DFT results

strontium yttrium scandium telluride SrYScTe4 (P2/m) | HSE06 with spin–orbit coupling | Seebeck coefficient at zero doping and T = 600 K: 66 μV/K | Seebeck coefficient at zero doping and T = 900 K: 6 μV/K
C49 HfSi2 | PBEsol with spin–orbit coupling | ρ(300 K): 17.0 μΩ cm [experiment: resistivity 45 μΩ cm (single crystal, high-purity bulk)]
Sb2TeSe2 (R-3m) | r2SCAN+rVV10 and r2SCAN | band center of the strongest IR absorption: 49 cm^-1 | integrated intensity of the strongest infrared absorption band: 4440 km/mol | combined IR intensity of all vibrational modes: 4795 km/mol | maximum polar LO phonon wavenumber: 185 cm^-1
barium magnesium phosphide Ba2Mg2P3 (C2/m) | HSE06 with spin–orbit coupling | undoped electrical conductivity over relaxation time along the best-conducting direction at 600 K: 0.0021 ×10¹⁸ per Ω m s | undoped electrical conductivity over relaxation time along the best-conducting direction at 900 K: 0.071 ×10¹⁸ per Ω m s | undoped σ/τ along the second-best conducting axis at 600 K: 0.00047 ×10¹⁸ per Ω m s | undoped σ/τ along the second-best conducting axis at 900 K: 0.014 ×10¹⁸ per Ω m s | smallest principal value of intrinsic σ/τ at 600 K: 0.00019 ×10¹⁸ per Ω m s | smallest principal value of intrinsic σ/τ at 900 K: 0.0055 ×10¹⁸ per Ω m s
barium manganese zirconium selenide Ba2MnZrSe5 (Cmc21), 600 K | r2SCAN+rVV10 | κL: 0.72 W/m·K | isotopically pure lattice thermal conductivity: 0.72 W/m·K | κ_lat (grain size 100 nm): 0.64 W/m·K | lattice thermal diffusivity αL: 0.49 mm²/s | isochoric volumetric heat capacity: 1.46 MJ/(m³ K) | anharmonic phonon linewidth as a percentage of phonon frequency (weighted by heat capacity): 6.7
magnesium mercury cadmium selenide Mg2HgCdSe4 (I-42m), n-type conduction | HSE06 with spin–orbit coupling | Seebeck coefficient (1e+18 cm⁻³ doping, 600 K): -348 μV/K | Seebeck coefficient (1e+19 cm⁻³ doping, 600 K): -165 μV/K | Seebeck coefficient (1e+20 cm⁻³ doping, 600 K): -51 μV/K
calcium gallium oxide Ca2Ga2O5 (Ima2) | r2SCAN | elastic constant C44: 59.4 GPa | elastic constant C55: 72.2 GPa | elastic constant C66: 81.9 GPa
lithium neodymium germanide LiNdGe (P-62m) | HSE06 | S (undoped, τ ∝ 1/DOS, 600 K): -47 μV/K | S (undoped, τ ∝ 1/DOS, 900 K): -39 μV/K